Computed values

When cyclo[C(CHCH3)CCHCHCH] adsorbed on Ni/Si-terminated NiSi(111) is calculated with rev-vdW-DF2, the d_min(C–Si), adsorbate C to surface Si is 1.91 Å, the d_min(C–Ni), adsorbate C to surface Ni is 2.06 Å and the maximum C-C bond length within the adsorbate is 1.54 Å.